We ran HSE06 hybrid DFT on rhombohedral Ga4BAs5 [R3m, #160] (+0.5% uniaxial strain along [11-20]) and found that its volume is 21 Å³/atom. When tetragonal Ti2CuGe [P4/mmm, #123] (-0.5% biaxial strain in the (001) plane) is calculated with r2SCAN+rVV10+SOC, the volume is 14 Å³/atom. We ran HSE06 hybrid DFT on MgPb2SnSe3S [Pm] and found that its volume is 26 Å³/atom. When orthorhombic MoPAs [Cmc21, #36] is calculated with r2SCAN meta-GGA, the lattice parameter along the a axis is 3.203 Å, the unit-cell edge length b is 11.51 Å, the lattice parameter c is 5.154 Å, the volumetric mass density is 7.055 g/cm3 and the mean nearest-neighbor separation is 2.354 Å.